Calculated properties

Formula, Symmetry, Case, Functional, Remark, Result
gallium nitride, #186, "zinc on the gallium site at the undissociated basal-plane screw dislocation, Burgers vector 1/3⟨11-20⟩, line along ⟨11-20⟩, core structure: shuffle set, in the middle of a six-membered ring, one defect per 12.7 Å of line", HSE06 on r2SCAN geometries, the same calculation in r2SCAN missed its lab check in Si, "defect–dislocation binding energy at E_F = E_V + 0.16 eV, positive for attraction 1.01 eV; defect–dislocation binding energy at E_F = E_V + 2.98 eV, positive for attraction 0.52 eV"
gaseous Ga(SiMe3)Cl2, -, name: dichloro(trimethylsilyl)gallium, binary-encounter-Bethe (BEB) theory on Hartree-Fock orbitals with an ωB97M-V threshold, this method missed its lab check, total electron ionization (EI) cross-section maximum 20.4 Å²
tetragonal (P42/nmc) ZrO2 with uncompensated vacancies on 1.56% of the O sites, -, "clamped to the polar phase's (001) plane at -2% biaxial strain, in its own lowest orientation, Zr32O63 cell", DFT (LDA), the same calculation in r2SCAN+rVV10 missed its lab check, energy relative to the polar orthorhombic Pca2_1 film -7.9 meV per formula unit
gaseous ScH(tBu)2⁻, -, "doublet, rearranged, anion of: bis(tert-butyl)hydridoscandium", ωB97X-D3(BJ), -, zero-point vibrational energy (ZPVE) 6.591 eV
reaction [Ir(H2O)6]³⁺ + C3H3N2⁻ ⇌ [Ir(C3H4N2)(OH)(H2O)4]²⁺ + H2O in aqueous solution, -, "ligand, in any protonation state: pyrazole", ωB97M-V/SMD//B3LYP-D4 with 12 explicit outer waters, this method missed its lab check; the method's mean absolute error on like measurements is 2.5 log units; a structure keeps a stray imaginary mode, common logarithm of the equilibrium binding constant at 25 °C 21.0; Δ_rG° at 25 °C -120.1 kJ/mol
monoclinic zirconium dioxide, -, "Cr substituting for Zr, charge -2, spin 2, about C1 symmetry, nucleus: O with 3 Zr at 2.06 to 2.18 Å, 2.8 Å from the atom with the most spin", hybrid DFT (HSE06), -, smallest-magnitude principal value of the ¹⁷O hyperfine tensor -2.74 MHz; principal component of A(¹⁷O) with the second-largest magnitude -2.87 MHz; ¹⁷O principal hyperfine coupling constant (largest in magnitude) -5.35 MHz; A_iso^core(¹⁷O) 0.37 MHz
H_O-doped TiO2 anatase (I41/amd) at 0.781% O-site occupancy (4.6×10^20 cm^-3), -, "periodic array of neutral dopants, at the undoped r2SCAN lattice, no spin-orbit coupling", DFT (r2SCAN), not checked against measurements, "M_rms·V_cell for dopant scattering of electrons (q = 0.66 Å⁻¹, states 0.12 eV from E_c) 11 eV Å³"
β-Si3N4(0001) with 6.0 NH2/nm² and 6.0 NH/nm², -, "band of the Si-N stretch of NH2 bonded to Si (mixed with the motion of the slab's own bonds; one mode per cell) at the reacting site before the step N-H* + SiCl4 → N-SiCl3* + HCl, 1.5 nm² cell", DFT (PBEsol), not checked against measurements, out-of-plane IR intensity per cell 13 km/mol
bixbyite indium(III) oxide, -, "vacancy-Ga pair (V_In–Ga_In), on the In site with 6 O neighbours at a mean 2.19 Å and the In site with 6 O neighbours at a mean 2.19 Å, net spin 1 μB at charge -2 and 0 μB at charge -3, in a metastable form at charge -3", hybrid DFT (HSE06), one charge is never the lowest (negative U); such energies were too low in their lab check, E_abs for electron photoemission to the conduction band from q = -3 (vertical) 1.56 eV
In-Ga-O in the amorphous phase (In:Ga at. ratio 3:1), -, "O atom (bonded to 3 In; 1.97 Å from the defect) at interstitial H (charge +1; as a hydroxyl; nearest metals In at 2.5 Å, In at 2.7 Å, In at 2.9 Å, In at 3.2 Å and In at 3.3 Å)", DFT (r2SCAN), such values missed their lab check; a learned potential made the glass, ¹⁷O C_Q 4.62 MHz; η (EFG) 0.39
Ga-Zn-O in the amorphous phase (Ga:Zn at. ratio 1:1), -, "Zn atom (with a share of the trapped electrons; neighbours O at 1.90, 2.03 and 2.11 Å; nearest metal Ga at 2.43 Å; 2.58 Å from the defect) at an O vacancy holding one H (charge -1; as H on metal; the missing O was bonded to 1 Ga and 3 Zn; nearest metals Zn at 1.7 Å, Zn at 1.9 Å, Ga at 2.2 Å, Zn at 2.6 Å and Ga at 3.2 Å)", DFT (r2SCAN), "not checked against measurements; a learned potential made the glass; metals trap two of the electrons; without the cell's charged background, about 0.2 eV higher per unit of positive charge; with the core hole its sign may differ", "initial-state Zn 1s core-level binding energy shift relative to the Zn average in the defect-free film 0.76 eV; Zn 1s binding energy shift without final-state effects, relative to the same atom in the absence of the defect 0.71 eV"
"HfO2(-111) (monoclinic, hydroxylated, terminal OH 2.3/nm², bridging OH 2.3/nm²)", -, "band of the symmetric Mo-F stretch of F bonded to Mo (one mode per cell) at the reacting site after the step O-MoF5* + H2O → O-MoF4(OH)* + HF (earlier: MoF6 binds at O-H and loses F as HF), 1.3 nm² cell", rev-vdW-DF2, "other bonds also changed, which the equation doesn't show; the product may have lower forms", avg. bond length (stretching bonds) 1.870 Å
substitutional Cu–V_Rh pair diffusion along the Σ3 (112)[1-10] symmetric tilt grain boundary in CsCl-type RhAl, -, -, DFT (PBEsol), not checked against measurements, ΔE_m ([1-10]) 3.39 eV
Si(111) surface covered with adsorbed hydrogen, -, "reaction CH3(g) + H* → CH4(g) (abstraction by a radical) at a surface Si atom, 1.15 nm² cell", HSE06-D3(BJ)//r2SCAN+rVV10 with a ωB97M-V cluster correction, not checked against measurements, "E_ads of the unreacted molecule (negative = bound) -0.11 eV; ΔE_rxn from the separated reactants to the separated products -1.24 eV; energy of reaction from isolated reactants to adsorbed products, before any product desorbs -1.35 eV; product desorption energy 0.10 eV"
O-vacancy defect near the Hf0.5Zr0.5O2(100) (orthorhombic)/Al2O3 (amorphous) interface, -, "3.4 Å into the amorphous Al2O3 from interface 1, at a site bonded to 3 Al", DFT (r2SCAN), one site in one model; the defect moves or rebonds away from this site; a lower structure may be missing; the same calculation in HSE06 missed its lab check, "E_t − E_V (+2/0, o-Hf0.5Zr0.5O2) 3.91 eV"
O vacancy with added H and OH near the interface of SiO2 on Si(001) (model 3), -, 5.6 Å into the amorphous SiO2 from interface 1, HISS, one site in one model; shallow levels aren't counted; a lower structure may be missing, most stable charge state over the full Si bandgap 0.00 e
the aqueous oxidation of the Si-Si bond of Si(OSiH3)(SiH3)(OH)-SiH3 (a cluster model of silicon with oxygen) by peracetic acid, -, "3 further explicit waters, etchant at 1 mol/L, multistep oxidation", ωB97M-V/C-PCM//B3LYP-D4, this method missed its lab check, "ΔG(separated reactants → intermediate adduct) at 25 °C 69.2 kJ/mol; relative Gibbs energy of TS2 at 25 °C (forming Si–O, breaking Si–Si and O–O, separated reactants = 0) 88.4 kJ/mol"
F diffusion into the Si-terminated Mo3Si(110) surface, -, "the most weakly bound atom of an adsorbed layer of 10.3 F atoms/nm² (7 per cell), with the others left on the surface, from its most stable site up to 2.15 Å deep to that 2.15 to 4.3 Å deep", RPBE + harmonic transition-state theory on rescaled rev-vdW-DF2 geometries and vibrations, not checked against measurements, log₁₀(k/s⁻¹) at 200 °C 13.0; log₁₀(k/s⁻¹) at 300 °C 13.0; log₁₀(k/s⁻¹) at 400 °C 13.0
OH-terminated amorphous SiO2 (4.1 OH nm⁻²), -, "reaction O-H* + O-Al(OH)2* → (O)2Al(OH)* + H2O (condensation; following O-H* + AlMe3 → O-AlMe2* + CH4 and then O-AlMe2* + H2O → O-AlMe(OH)* + CH4 and then O-AlMe(OH)* + H2O → O-Al(OH)2* + CH4; the grafted Al is bonded to one O and one OH of the surface), 1.45 nm² cell", rev-vdW-DF2//r2SCAN+rVV10, not checked against measurements; one patch of a glass that a learned potential made, "activation energy 0.58 eV; E_a,rev (from adsorbed products) 0.53 eV; overall ΔE‡ including the desorption step (greatest rise from any state to any that follows it) 1.49 eV"
reaction Rh(EtCp)(chd)* → Rh(cyclo[C(CHCH3)CHCHCHCH])(chd)* + H* on Rh(100), -, "chd: 1,3-cyclohexadiene", optB88-vdW//rev-vdW-DF2, "this method puts whole depositions too far uphill; a bond is so stretched that an adsorbate may be little more than its pieces; an adsorbate's ring lies on the surface, and has nearly left its metal", "reaction energy relative to isolated adsorbed species, without coadsorbate interactions -3.04 eV"
C2H2* → CHC* + H* on Al/Cu-terminated θ-CuAl2(101), -, -, rev-vdW-DF2, this method missed its lab check, "E_a from the adsorbed reactant 1.78 eV; E_a,app (from the gas-phase reactant) -0.23 eV"
amorphous In-Ga-Zn oxide (In:Ga:Zn = 1:1:2), -, "11 O atoms (those within 4 Å of the defect) at an O vacancy (charge +2; the missing O was bonded to 2 In and 1 Ga; nearest metals In at 2.3 Å, In at 2.3 Å, Ga at 3.2 Å, Ga at 3.3 Å and Ga at 3.3 Å)", DFT (r2SCAN), "not checked against measurements; a learned potential made the glass; includes a lasting rearrangement of the glass; without the cell's charged background, about 0.2 eV higher per unit of positive charge", "average O 1s XPS binding-energy shift (initial-state approximation, referenced to the same atoms without the defect) 0.18 eV"
"aqueous conversion of [Zr(C9H6NO)(OH)3(H2O)] (distorted octahedral, singlet, ligand bound by 1 phenolic O and 1 ring N) to [Zr(C9H7NO)(OH)4(H2O)] (octahedral, singlet, ligand bound by 1 phenolic O, protonated at ring N)", -, "balanced by liquid water; ligand, in any protonation state: 8-hydroxyquinolinate", PBE0-D3(BJ)/SMD//B3LYP-D4 with no outer waters, not checked against measurements, ΔG° at 25 °C 27.7 kJ/mol
a bilayer of BiTeBr (Te-Bi-Br from the bottom) on BiTeBr (Br-Bi-Te from the bottom) sliding from AcB CbA to AcB AcB stacking, -, "sites lettered from the bottom, anions in capitals", rev-vdW-DF2, not checked against measurements; sensitive to the choice of valence shells, interlayer binding energy (in AcB AcB stacking) 17.53 meV/Å²; sliding barrier (out of AcB AcB stacking) 36.76 meV per unit cell; sliding barrier per area (out of AcB AcB stacking) 2.318 meV/Å²; sliding barrier (out of AcB CbA stacking) 14.34 meV per unit cell; peak interlayer shear stress (out of AcB AcB stacking) 454 MPa